DFT results

gas-phase reaction Zn(NiPr2)2 → ZnH(NiPr2) + iPrN=CMe2 by ωB97M-V//PBE0-D3(BJ) (remark: not checked against measurements) -> enthalpy of activation at 298 K (one step) 168.2 kJ mol⁻¹, one-step activation free energy at 298 K and 1 bar 170 kJ mol⁻¹, one-step activation free energy at 500 K and 1 bar 170 kJ mol⁻¹, one-step activation free energy at 700 K and 1 bar 170 kJ mol⁻¹
gas-phase reaction Zn(CH3)2 + CH3OH → Zn(CH3O)(CH3) + CH4 by CCSD(T)//ωB97X-D3(BJ) (remark: the same calculation in ωB97M-V missed its lab check on activation energies; its basis overbinds saddles with such heavy atoms, so the barrier is probably too low) -> enthalpic barrier at 298 K from infinitely separated reactants along the singlet reaction path 61.6 kJ mol⁻¹
the gas-phase ligand exchange RhH(CO)4 + SiH2Cl2 → RhCl(CO)4 + SiH3Cl by r2SCAN-D4//ωB97X-D3(BJ) (remark: not checked against measurements; part of the path wasn't followed, so the barrier may be higher) -> enthalpic barrier at 298 K from infinitely separated reactants along the singlet reaction path 158.3 kJ mol⁻¹
the gas-phase reaction AlCl2(NHMe) → AlHCl2 + HN=CH2 by PBE0-D3(BJ) (remark: not checked against measurements; the saddle lies below the separated products) -> enthalpy of activation at 298 K (one step) 162.6 kJ mol⁻¹, entropy change from reactants to transition state at 298 K and 1 bar, one step -11 J/(mol K)
the gas-phase reaction MnCp2 + HF → MnCpF + CpH by r2SCAN-D4//PBE0-D3(BJ) (remark: not checked against measurements; the saddle lies below the separated products; a ground state's spin is unsure; the reactants first form a complex; the barrier from the reactants' complex may be much higher) -> one-step activation enthalpy at 298 K relative to the separated reactants -27.3 kJ mol⁻¹
gas-phase silylation reaction ZrCl4 + Si2H6 → Zr(SiH3)Cl3 + SiH3Cl by PW6B95-D3(BJ)//ωB97X-D3(BJ) (remark: not checked against measurements) -> enthalpic barrier at 298 K from infinitely separated reactants along the singlet reaction path 128.1 kJ mol⁻¹
gas-phase reaction Co(Me-amd)3 + H2O → Co(OH)(Me-amd)2 + HMe-amd, Me-amd: N,N'-dimethylacetamidinato by PBE0-D3(BJ) (remark: not checked against measurements; the saddle lies below the separated products; the products need a change of spin; the barrier from the reactants' complex may be much higher) -> one-step activation enthalpy at 298 K relative to the separated reactants 41.7 kJ mol⁻¹, entropy change from separated reactants to the transition state of one step (298 K, 1 bar) -171 J/(mol K)
gas-phase reaction Ti(NiPr2)4 → Ti(NHiPr)(NiPr2)3 + propene by r2SCAN-D4//PBE0-D3(BJ) (remark: not checked against measurements) -> enthalpy of activation at 298 K (one step) 270.6 kJ mol⁻¹